Calculated properties

r2SCAN+rVV10 predicts that (cyclopentadienyl)trimethoxohafnium adsorbed on amorphous HfO2 with 6.7×10¹⁴ OH/cm² (1.19 nm² cell) (remark: one patch of a glass that a learned potential made) has a nearest-neighbour distance from the molecule's O to surface Hf of 2.15 Å, a nearest-neighbour distance from the molecule's Hf to surface O of 2.15 Å, a nearest-neighbour distance from the molecule's O to surface H of 1.72 Å, a relative lengthening of the molecule's most elongated Hf-O bond upon adsorption of 13 % and a Bader net charge of the adsorbate of 0.02 e.